DFT results

Task: estimate the transition-state theory on RPBE with r2SCAN+rVV10's prefactor result for a single Ti adatom on Cu(110) (remark: the same calculation in r2SCAN+rVV10 missed its lab check on barriers; the adatom is metastable, as it's lower once it enters or rearranges the surface; only a scale, as the barrier is under 3 kT).
Answer: per-path rate constant for hopping in the lowest-barrier direction at 400 °C 1.4e+11 s⁻¹